With rev-vdW-DF2//r²SCAN+rVV10, we obtain for the reaction C2H4(g) → C2H4* (addition to dangling bonds; one C atom bonds to each site) at the two atoms of one dimer (bare Si and bare Si) on clean Si(001)-2x1 (2.36 nm² surface cell) (remark: not checked against measurements) a reactant adsorption energy (negative if bound) of -0.74 eV and an energy change on going from the separated reactants to the product of -2.07 eV.